Computed values

compound & symmetry & case & method & remark & result \\
\hline
amorphous Al2O3 with 7.2 F per nm² & - & C atom (bonded to 2 H, C and Ga; one of 2 alike) of intact adsorbed GaEt3, coverage 0.90 per nm² & PBEsol ΔSCF on r2SCAN+rVV10 geometries & not checked against measurements; one small patch, and a learned potential made the glass; the surface is metastable, as it has a lower form; a bond of the surface opens & core-level C 1s binding-energy shift (relative to C bonded to 2 H, C and Ga in gaseous GaEt3) 0.35 eV \\
MgO & Fm-3m & Tc on Mg's site, charge 0, spin 1/2, about D4h symmetry, nucleus: O with 6 Mg at 2.09 to 2.10 Å, 4.7 Å from the atom with the most spin, mean of 8 alike & PBEsol on HSE06 geometries & - & isotropic ¹⁷O hyperfine coupling a -0.77 MHz; axial ¹⁷O hyperfine coupling b (A∥ = a + 2b) -0.26 MHz; quadrupole coupling eQVzz/h of ¹⁷O -0.04 MHz; net spin on the atom (in its Voronoi cell) 0.001 electrons \\
wurtzite CdSe (P63mc) with In on 6.25% of the Cd sites (1.1×10²¹ cm⁻³) & - & periodic array of neutral dopants, at the undoped r2SCAN+rVV10 lattice, no spin-orbit coupling & LAK on r2SCAN geometries & the same calculation in HSE06 missed its lab check; the Fermi level is uncertain & Fermi level above the valence band edge 2.607 eV; rise of the absorption edge 1.220 eV \\
interstitial O near the interface of SiO2 on Si(111) & - & 9.0 Å into the Si from interface 2, bonded to 2 Si at charge 0 & r²SCAN & one site in one model; shallow levels aren't counted & stable charge across the gap of Si 0.00 e \\
amorphous phase of In-Ga-Zn-O with 3:2:1 cation stoichiometry & - & O atom (of a hydroxyl; neighbours In at 2.11 Å (which has 5 O), Ga at 2.15 Å (5 O), In at 2.33 Å (6 O); H at 0.982 Å; 0.98 Å from the defect) at interstitial H (charge -1; as a hydroxyl; nearest metals Ga at 2.4 Å, Ga at 2.5 Å, In at 2.6 Å, In at 2.9 Å and Ga at 3.3 Å) & HSE06 on r2SCAN geometries & such values missed their lab check; a learned potential made the glass; metals trap two of the electrons, and in HSE06 such forms are almost never as stable as charge +1 & quadrupole coupling C_Q of ¹⁷O -5.73 MHz; field-gradient asymmetry η 0.64 \\
clean β-Ga2O3(010) slab & - & surface O atom (bonded to Ga, and to Si of the adsorbate; 1.2 Å above the adsorbate-free surface's top heavy atom) beside reacted Si2Cl6 (split into Cl4Si2 (on O) and 2 × Cl (on Ga)), areal coverage of 0.73 per square nanometer & r2SCAN ΔSCF on r2SCAN+rVV10 geometries & its lab check passed, but had no case like this; the surface is metastable, as it has a lower form; other products may be lower & core-level O 1s binding energy (from the vacuum level of the adsorbate-free surface, calibrated to one measured line) 536.51 eV; core-level O 1s binding-energy shift (relative to the substrate's own line) 0.17 eV; initial-state part of the O 1s shift (relative to the substrate's own line) -0.30 eV; final-state (screening) part of the O 1s shift (relative to the substrate's own line) 0.47 eV \\
4H-SiC & P6_3mc & B–Cl defect pair (B(C)–Cl(C)), 4H polytype, charge +1, spin 1/2, on the hexagonal site of C and the quasi-cubic site of C, about Cs symmetry, nucleus: C with 4 Si at 1.88 Å, 4.36 Å from the atom with the most spin & r2SCAN on HSE06 geometries & - & net spin on the atom (in its Voronoi cell) 0.018 electrons \\
the reaction Cu(CH3C(O)CHC(CH2)O)* → Cu* + CH3C(O)CHC(CH2)O* on Al/Cu-terminated η2-CuAl(001) (axes b < c < a) & - & - & r2SCAN+rVV10//rev-vdW-DF2 & this method puts whole depositions too far uphill & reaction energy (each species adsorbed separately) 0.18 eV \\
C at the Σ3 (110) twist grain boundary in bcc W & - & one solute atom per 0.85 nm² & r²SCAN & not checked against measurements & free-surface segregation energy from an interstitial site in bulk W (negative if bound) (solute at its most stable site on either fracture surface) -2.40 eV \\
amorphous Ga-Zn-O with Ga:Zn = 1:5 & - & Zn atom (with a share of the trapped electrons; neighbours O at 1.95 and 2.13 Å; H at 1.64 Å; nearest metal Zn at 2.40 Å; 1.6 Å from the defect) at an O vacancy holding one H (charge -1; as H on metal; the missing O was bonded to 1 Ga and 3 Zn; nearest metals Zn at 1.6 Å, Zn at 2.2 Å, Zn at 2.2 Å, Ga at 2.3 Å and Zn at 3.3 Å) & r²SCAN & such values missed their lab check; a learned potential made the glass; it may ionize in a larger cell; metals trap two of the electrons, and in HSE06 such forms are almost never as stable as charge +1 & quadrupole coupling C_Q of ⁶⁷Zn 24.1 MHz; field-gradient asymmetry η 0.46 \\
Si–C bond breaking by HF2⁻ ions in aqueous solution for SiF3–CH2OH, a cluster model of an unexposed or plasma-treated low-k dielectric film & - & 3 additional explicit water molecules, 1 M etchant, associative mechanism & DLPNO-CCSD(T)/CBS//B3LYP-D4 plus ωB97M-V/SMD solvation & this method missed its lab check & Gibbs energy of the reactant complex relative to the separated reactants (25 °C) 30.3 kJ/mol; Gibbs energy of the first intermediate relative to the separated reactants (adduct, 25 °C) -17.2 kJ/mol; Gibbs energy of the second transition state relative to the separated reactants (Si-F forms and H transfer, 25 °C) 10.1 kJ/mol; Gibbs energy of the second intermediate relative to the separated reactants (adduct, 25 °C) 2.2 kJ/mol; Gibbs energy of the third transition state relative to the separated reactants (Si-C breaks and H transfer, 25 °C) 95.6 kJ/mol; Gibbs energy of the product complex relative to the separated reactants (25 °C) -129.9 kJ/mol \\
Mg_Ta substitutional defect in amorphous Ta39Al14N47 & - & avg. over sites & r²SCAN & a learned potential made the glass & Bader charge of Mg 1.68 e; Bader volume of Mg 5.0 Å³; magnetic moment of Mg 0 μB; distance from Mg to its nearest atom 2.10 Å \\